First-principles data

SevenNet-0 (machine-learned potential) predicts that Ag3CuAu2Sn2 (Amm2) has a cell volume per atom of 19 Å^3/atom.